Calculated properties

We ran HSE03 on a 2D form of GeSe (biaxially strained in-plane by -1%) and found that its calculated widest band gap in the vicinity of the Fermi level is 2.853 eV and its calculated E_LUMO − E_HOMO is 2.853 eV.
We ran DFT-r2SCAN on CdHgSSe (space group Pmm2) (remark: doubtful) and found that its calculated widest band gap in the vicinity of the Fermi level is 0.245 eV.